Compound	System	Functional	Remark	Ionization energy [eV]
V2MgO2F8	v_V^{0} in a sheet, supercell of 26 atoms	PBEsol	doubtful	9.2